Computed values

Formula & Space group & System & Functional & Calculated bandgap energy [eV] \\
\hline
RuY6Sb2(10-10) & P-62m & slab thickness = 14.1 Å & WC & 0.00 \\